DFT results

LAK on r²SCAN geometries predicts that a Ga atom (with a share of the trapped electrons; neighbours O at 1.86, 1.88 and 2.03 Å; nearest metal Zn at 2.42 Å; 1.43 Å from the defect) at an O vacancy (charge 0; the missing O was bonded to 1 Ga and 2 Zn; nearest metals Ga at 1.4 Å, Zn at 1.8 Å, Ga at 2.9 Å, Zn at 3.1 Å and Ga at 3.8 Å) in a-InGaZnO4 at a low density of 5.53 g/cm³ (remark: such values missed their lab check; a learned potential made the glass) has a C_Q (e²qQ/h) of ⁷¹Ga of -28.0 MHz and a η (EFG) of 0.82.